Computed values

According to PBE0-D3(BJ) on r²SCAN+rVV10 geometries, the reaction Si-N + H2O → Si-OH + H-N of one molecule with one Si-N bond in Si4O5N2 glass (averaged over 3 representative bonds) (remark: the same calculation in r2SCAN+rVV10 missed its lab check on reaction energies; a learned potential made the glass; at some sites the attacked bond doesn't fully break) has an energy of the product minus that of the free molecule plus the empty glass of 0.52 eV.
According to rev-vdW-DF2, adsorbed CH3CH2CHC on Ru(10-15) (remark: this method missed its lab check) has a formation energy referenced to gas-phase CH4 and H2 of 2.17 eV.
At the r²SCAN+rVV10 level, the reaction GeH2(g) + Cl* → GeH2Cl* (insertion in a surface bond) at a surface Ge atom next to Si on Si(001)-(2×1)-Cl surface (2.36 nm² supercell) (remark: not checked against measurements; a barrierless path may exist) shows a barrier height referenced to the adsorbed state of 0.07 eV, a ΔE‡ measured from the infinitely separated reactants of -0.53 eV, a reverse barrier of 1.71 eV and an overall energy barrier (largest rise from any state to a later one) of 0.07 eV.
According to HSE06-D3(BJ)//r²SCAN+rVV10, the etch step (*Si)2(*SiF)Si• + Cl2(g) → (*Si)2(*SiF)SiCl + Cl(g) (the dangling bond taking Cl from Cl2) on dimer-reconstructed Si(100)-(2×1) surface with each dimer atom capped by one F (1.18 nm² supercell) (remark: this method missed its lab check on barriers; no saddle was found; other bonds change too; semilocal DFT tends to lower or remove radicals' barriers; the barrier from the intact adsorbed state is unknown; the path was followed in a higher electronic state) has an effective activation energy E_a,eff (largest uphill climb from any state to a later one, desorption included) of 1.79 eV.
According to hybrid DFT (HSE06), an O vacancy filled by one H in amorphous In-Ga-Zn oxide, In:Ga:Zn atomic ratio 4:1:1 (chemical potentials from (1/2)O2 and (1/2)H2, E_F at the CB edge, mean value for 3 sites with 3 In/1 Zn coordination) (remark: a learned potential made the glass; not checked against measurements) has an E_form, charge state +1 of 2.93 eV.
According to transition-state theory with Eckart tunneling on PW6B95-D3(BJ)//ωB97X-D3(BJ), the exchange reaction SiCl4(g) + SiH2I2(g) → SiCl3I(g) + SiH2ClI(g) (remark: not checked against measurements) has a log10 k at 100 °C (high-pressure limit, k in cm³ molecule⁻¹ s⁻¹) of -38.7, a log10 k at 200 °C (high-pressure limit, k in cm³ molecule⁻¹ s⁻¹) of -33.7, a log10 k at 300 °C (high-pressure limit, k in cm³ molecule⁻¹ s⁻¹) of -30.3 and a log10 k at 400 °C (high-pressure limit, k in cm³ molecule⁻¹ s⁻¹) of -28.0.
At the harmonic transition-state theory on rev-vdW-DF2 level, MoF5* + B* → MoF4* + BF* on Mo(110) (23.2 B/nm² precoverage) (supercell area of 1.12 nm²) (remark: this method missed its lab check on clean surfaces' barriers; a ligand has nearly left the adsorbed molecule; the barrier may be too high, as the path starts above the reactants' lowest state; only an estimate, as no saddle converged) shows a log10 of the site-normalized forward rate constant in s⁻¹ at unit coverages, 200 °C of -1.8, a log10 of the site-normalized forward rate constant in s⁻¹ at unit coverages, 300 °C of 0.8 and a log10 of the site-normalized forward rate constant in s⁻¹ at unit coverages, 400 °C of 2.7.
According to B2GP-PLYP-D3(BJ)//ωB97X-D3(BJ), the gas-phase ion-pair formation e⁻ + AlPhCl2 → AlCl2⁻ + Ph⁺ + e⁻ (remark: not checked against measurements) has an E_th (thermochemical, 0 K) of 9.99 eV.
According to B2GP-PLYP-D3(BJ)//ωB97X-D3(BJ), the gas-phase ion-pair formation e⁻ + CrCp → Cr⁺ + Cp⁻ + e⁻ (remark: not checked against measurements) has an E_th (thermochemical, 0 K) of 7.45 eV.
According to hybrid DFT (HSE06), iron on the titanium site (Fe_{Ti}) in rutile titanium dioxide (charge -2, spin 2, about D2h symmetry, nucleus: O with 2 Ti at 1.88 Å and 1 Fe at 2.04 Å, 2.04 Å from the atom with the most spin, mean of 2 alike) has a ¹⁷O A_iso of -10.4 MHz, an electron–nuclear dipolar coupling constant T for ¹⁷O (A∥ = A_iso + 2T) of -0.95 MHz, a ¹⁷O quadrupole coupling constant of -1.59 MHz, an electric field gradient asymmetry parameter of 0.83, a Voronoi atomic spin population ρ of 0.036 electrons and an atomic s spin population ρ_s (PAW sphere) of 0.004 electrons.
According to r²SCAN+rVV10, erbium-doped TiO2 anatase (2 Er in place of titanium and 1 vacant oxygen site in 16 formula units) (lowest-energy config. found, stress σ = 0, s.g. P1) (remark: not checked against measurements; the anatase cell is probably only metastable) has a smallest unit cell dimension of 3.803 angstrom, an intermediate lattice parameter of 3.803 angstrom, a largest lattice constant of 9.883 angstrom, a unit-cell volume per formula unit (V/Z) of 35.73 Å³ and a maximum ionic displacement relative to the ideal sites of 0.54 angstrom.
According to optB88-vdW//rev-vdW-DF2, the reaction IrCp(CO)2* + H* → Ir(CO)2* + CpH* on Si-terminated IrSi(011) (axes b < a < c) (remark: the same calculation in rev-vdW-DF2 missed its lab check; the saddle is only one stage's, and another may be higher; DFT didn't follow the whole path; an earlier saddle may be higher) has an activation barrier with respect to the separately adsorbed reactants of 1.02 eV.
At the DFT (r2SCAN) level, a Ga atom (with a share of the trapped electrons; neighbours O at 1.87, 1.89 and 1.93 Å; nearest metal In at 2.67 Å; 3.57 Å from the defect) at interstitial H (charge -1; as a hydroxyl; nearest metals Ga at 2.4 Å, In at 2.5 Å, Zn at 2.6 Å, In at 2.6 Å and Ga at 3.5 Å) in amorphous InGaZnO4 cooled from the melt at 3 K/ps (remark: a learned potential made the glass; metals trap two of the electrons, and in HSE06 such forms are almost never as stable as charge +1; includes a lasting rearrangement of the glass) shows a sphere-projected s population difference for the same atom (defective minus defect-free) of 0.09.
At the r²SCAN with semicore states level, an In atom (bonded to 5 O at 2.06 to 2.53 Å) in amorphous In-Ga-Zn oxide (In:Ga:Zn = 1:2:1) (defect-free, quenched sample 2) (remark: such values missed their lab check, which had only other elements; a learned potential made the glass) shows a ¹¹⁵In quadrupolar coupling constant C_Q of -231 MHz.
At the r²SCAN+rVV10 level, the reaction Al-O + HBr → Al-Br + H-O of one molecule with one Al-O bond in Al2O3 glass (in the pristine host without the molecule, for one 1.74 Å bond chosen as representative, with 4 O around the target Al and 3 Al around the leaving O, at 114° and 116° to the bond) (remark: a learned potential made the glass) shows a Bader charge on the attacked Al atom of 2.48 e and a leaving O Bader charge of -1.67 e.
At the rev-vdW-DF2//r²SCAN+rVV10 level, the reaction toluidine → C7H8N* + H* (by N-H scission; toluidine = p-toluidine) on bare copper(111) (surface cell area 0.88 nm²) (remark: r2SCAN+rVV10 missed its lab check on barriers) shows a surface reaction barrier starting from the adsorbed state of 1.50 eV and a transition-state level, with the zero of energy at the separated reactants of 0.51 eV.
At the DFT (r2SCAN) level, an In atom (bonded to 6 O; 3.81 Å from the defect) at interstitial H (charge -1; as H on metal; nearest metals In at 1.8 Å, In at 2.0 Å, Ga at 2.1 Å, In at 2.6 Å and In at 3.5 Å) in amorphous multicomponent oxide with In, Ga and Zn cations in a mole ratio of 4:2:3 (remark: not checked against measurements; a learned potential made the glass; usually not the lowest form at this charge; without the cell's charged background, about 0.2 eV higher per unit of positive charge; with the core hole its sign may differ) shows an In 1s binding energy shift without final-state effects, relative to the In average in the defect-free film of 0.06 eV and a ΔE_B(In 1s, initial state) with respect to the same site in the defect-free cell of -0.19 eV.
At the LAK level, interstitial H in a stack of orthorhombic Hf0.5Zr0.5O2 between W(001) electrodes with 6.0 more O per nm² (in the outermost electrode plane at interface 1, 7.5×10¹³ cm⁻²) (remark: one site in one model; only its sign was checked against measurements) shows a ΔΦ_e, positive for increasing effective work function of 0.01 eV.
According to PBE0-D4//rev-vdW-DF2, solid In(C9H15N2)(Me)2 (C9H15N2 has SMILES CC(C)(C)NCc1ccc[n-]1) (hypothetical P21/c molecular crystal with 4 formula units in the primitive cell, packing taken from the Al analog) (remark: the same calculation in rev-vdW-DF2 missed its lab check on differences between like compounds; the real compound may be bridged, and far less volatile) has a sublimation energy excluding zero-point and thermal contributions of 111.3 kJ/mol, an approximate solid-to-gas enthalpy change at 298 K (static energy change − 2RT) of 106.4 kJ/mol and a D4 dispersion correction to the static sublimation energy of 98.3 kJ/mol.
At the optB88-vdW//rev-vdW-DF2 level, C54-TiSi2(111), Si-terminated: cyclo[CCHCHCHCHCH]* → cyclo[CCCHCHCHCH]* + H* (remark: the same calculation in rev-vdW-DF2 missed its lab check) shows an activation energy from the adsorbed reactant of 1.29 eV.
At the r²SCAN+rVV10//rev-vdW-DF2 level, H atom transfer from adsorbed NH2 to the Si-terminated NiSi2(111) surface, leaving NH* (remark: the same calculation in rev-vdW-DF2 missed its lab check) shows an activation energy from the adsorbed reactant of 1.76 eV.
According to PBE0-D3(BJ), gaseous [W(OEt)5]2 (remark: a ground state's spin is unsure) has a shortest center-to-ligand W-O distance of 1.884 angstrom, a max. W-O bond length (central atom to ligand) of 2.111 angstrom, an intrinsic atomic orbital charge on the central W of 1.81 e, a QTAIM charge on the central W of 2.88 e and a distance between the two central atoms of 3.328 angstrom.
At the PBE0-D3(BJ)//ωB97X-D3(BJ) level, the gas-phase DEA reaction FeBr2(CO)2 + e⁻ → FeBr(CO)2⁻ + Br (remark: not checked against measurements) shows an E_th (thermochemical, 0 K) of 0.61 eV.
According to r²SCAN with semicore states, an O atom (bonded to 3 Ga at 1.88 to 1.94 Å) in gallium zinc oxide (amorphous, 2 Ga per 1 Zn) (quenched, defect-free, sample ID 2) (remark: such values missed their lab check; a learned potential made the glass) has an electric quadrupole coupling constant C_Q of the O-17 nucleus of 6.01 MHz.
At the DFT (r2SCAN) level, charge-compensated Sc-doped tetragonal Hf0.5Zr0.5O2 (P42/nmc) with Sc on 6.25% of cation sites and vacancies on 1.56% of O sites (Hf15Zr15Sc2O63 SQS supercell, one configuration, matched to the polar phase's (111) plane at -3% biaxial strain, own lowest-energy orientation) (remark: the same calculation in r2SCAN+rVV10 missed its lab check; the tetragonal cell is distorted, and is tetragonal only on average) shows a film energy relative to the polar orthorhombic phase (Pca2_1) film of -33.0 meV per formula unit.
At the transition-state theory on rev-vdW-DF2//r²SCAN+rVV10 level, MoCl5 adsorbed on a full inhibitor layer of (dimethylamino)trimethylsilane (bound by SiMe3(NMe2) + H* → SiC3H9* + C2H7N; 2.5 per nm²) on amorphous HfO2 with 6.7×10¹⁴ OH/cm² (surface cell area 1.19 nm²) (remark: not checked against measurements; one patch of a glass that a learned potential made; with estimated vibrations) shows an Arrhenius activation energy of molecular desorption at 400 °C of 0.46 eV, a log10(k_des/s⁻¹) for molecular desorption at 250 °C of 12.1 and a log10(k_des/s⁻¹) for molecular desorption at 400 °C of 13.1.
According to DFT (r2SCAN), Na on Ga's site in wurtzite GaN (space group P63mc) (remark: the spin is unsure; this charge state isn't settled) has a local magnetic moment on the Na atom in charge state +1, within its PAW sphere of 0.02 μ_B and a local magnetic moment on the Na atom in charge state 0, within its PAW sphere of 0.01 μ_B.
At the r²SCAN+rVV10//rev-vdW-DF2 level, the reaction WCl6* + Si* → WCl5* + SiCl* on the W(110) surface (remark: this method puts whole depositions too far uphill) shows a ΔE of reaction with adsorbates at infinite separation of -3.35 eV.
According to DFT-PBEsol, the 180° DW on (11-20) in wurtzite-type SiC (armchair IDB, ε_11 = ε_22 = -2% (3 = polar axis)) (remark: not checked against measurements) has a σ_DW of 604.2 mJ/m², a Peierls energy barrier for one-step translation of the whole domain wall of 606.8 mJ/m² and a ΔP between the adjacent domains of 400.1 μC/cm2.
According to r²SCAN+rVV10, one H2 molecule in Si44O66 model of amorphous SiOₓ with x = 1.5 (at the top of the barrier for crossing a ring of 6 Si and 6 O at one periodic cell's bottleneck, centred 2.23 Å from the nearest atom of the undisturbed structure, closest gas–glass contact H–O 2.46 Å) (remark: the glass is a bond-switching model) has a molecular Bader charge of 0.01 e, a bond length of the molecule of 0.738 angstrom, a maximum host-atom displacement of 0.25 angstrom and a host strain energy of 0.07 eV.
At the transition-state theory on HSE06-D3(BJ)//r²SCAN+rVV10 level, the reaction O-H* + Hf(NO3)4 → O-Hf(NO3)3* + HNO3 on methylated amorphous SiO2 (a model of SiOCH), with 2.8 Si-CH3 and 1.4 OH per nm² (1.45 nm² cell, gas at 10 Pa) (remark: r2SCAN+rVV10 missed its lab check on sticking probabilities; one patch of a glass that a learned potential made; other bonds change too; the product isn't quite the equation's; the saddle covers only an earlier part of the step; the slab may have a lower form) shows a log10 of the site-normalised net rate (s⁻¹) at 150 °C, parallel reactions not considered of 3.3, a log10 of the site-normalised net rate (s⁻¹) at 250 °C, parallel reactions not considered of 2.1, a log10 of the site-normalised net rate (s⁻¹) at 350 °C, parallel reactions not considered of 1.3 and a log10 of the site-normalised net rate (s⁻¹) at 450 °C, parallel reactions not considered of 0.8.
At the PBEsol + a wind-force scattering model level, the exchange of a solute Ga atom with a neighboring Ir vacancy in Ir (iridium) (space group Fm-3m) (hop length 2.72 Å, hop vector (0, 0.5, 0.5) in units of the lattice vectors a, b, c) (remark: the same calculation in r2SCAN missed its lab check; its sign is often wrong in transition metals) shows an electromigration wind-force coefficient K, Z*_wind × ρ, with j parallel to the jump vector (negative = force in the direction of electron flow) of 42 μΩ·cm.